DFT results

Task: estimate the BLYP result for a (10-10)-oriented surface of BaPdAg2In4 [R-3m] (4.0 Å thick film).
Answer: electronic density of states near the Fermi level (within about 0.2 eV) 0.668 states/eV per atom

Task: estimate the r²SCAN result for a (110)-oriented surface of Sc4RuPd3 [P4/mmm] (4.5 Å thick film) (remark: doubtful).
Answer: electronic density of states near the Fermi level (within about 0.2 eV) 0.701 states/eV per atom

Task: estimate the HISS result for a (110)-oriented surface of MgW4Ir5 [P4/mmm] (5.9 Å thick film) (remark: doubtful).
Answer: electronic density of states near the Fermi level (within about 0.2 eV) 0.477 states/eV per atom

Q: What does optB88-vdW give for a (010)-oriented surface of LiO3 [Imm2] (9.9 Å thick film)?
A: The electronic density of states near the Fermi level (within about 0.2 eV) is 0.199 states/eV per atom.

Q: What does HSE06+D3(BJ) give for a two-dimensional crystal of HfSbSe4 [C2/m] (N = 4 layers)?
A: The electronic density of states near the Fermi level (within about 0.2 eV) is 0.279 states/eV per atom.

Task: estimate the r²SCAN result for a (100)-oriented surface of Fe2Ni5 [C2/m] (10.0 Å thick film).
Answer: electronic density of states near the Fermi level (within about 0.2 eV) 0.924 states/eV per atom, spin polarization near the Fermi level -71.63 % and max. atomic spin moment m_s 3.006 μB

Q: What does GGA-PBEsol give for Mg2InN [P63/mmc]?
A: The electronic density of states near the Fermi level (within about 0.2 eV) is 0.280 states/eV per atom, the G_VRH is 24.20 GPa, the polycrystalline Young's modulus (Hill) is 64.46 GPa, the c11 is 168.5 GPa, the c12 is 46.94 GPa and the c13 is 16.92 GPa.

Q: What does BLYP give for the (010) surface of Pt4NiGa [Cmmm] (11.1 Å film)?
A: The electronic density of states near the Fermi level (within about 0.2 eV) is 0.911 states/eV per atom, the spin polarization near the Fermi level is -32.95 % and the max. atomic spin moment m_s is 0.693 μB.

Q: What does GGA-PBEsol give for the (100) surface of RhCo [I41/amd] (5.4 Å film)?
A: The electronic density of states near the Fermi level (within about 0.2 eV) is 1.954 states/eV per atom, the spin polarization near the Fermi level is -35.79 % and the max. atomic spin moment m_s is 1.913 μB.

Task: estimate the LDA result for a (010)-oriented film of Pt2B (roughly 8 Å in thickness, outermost Pt sites occupied by Au).
Answer: electronic density of states near the Fermi level (within about 0.2 eV) 0.335 states/eV per atom

Task: estimate the GGA-PBEsol result for a (11-20)-oriented film of Y4C2Te (film thickness ~7 Å, plane indexed on the ordered lattice).
Answer: electronic density of states near the Fermi level (within about 0.2 eV) 0.326 states/eV per atom

Q: What does HSE give for the (100) surface of ScAl2Si [I-4m2] (9.7 Å film)?
A: The electronic density of states near the Fermi level (within about 0.2 eV) is 0.365 states/eV per atom.

Q: What does r2SCAN+SOC give for CuGe2As3 [Imm2]?
A: The electronic density of states near the Fermi level (within about 0.2 eV) is 0.090 states/eV per atom.

Task: estimate the LDA result for the (100) surface of BaAgGa3 [I4mm] (9.0 Å film) (remark: doubtful).
Answer: electronic density of states near the Fermi level (within about 0.2 eV) 0.645 states/eV per atom

Q: What does HSE give for a (010)-oriented surface of GdSi [Pnma] (5.8 Å thick film)?
A: The electronic density of states near the Fermi level (within about 0.2 eV) is 0.366 states/eV per atom, the spin polarization near the Fermi level is 66.82 % and the max. atomic spin moment m_s is 7.297 μB.

Q: What does GGA-PBEsol give for the (11-20) surface of HfZr3Sb2P2 [P3m1] (3.8 Å film)?
A: The electronic density of states near the Fermi level (within about 0.2 eV) is 0.541 states/eV per atom.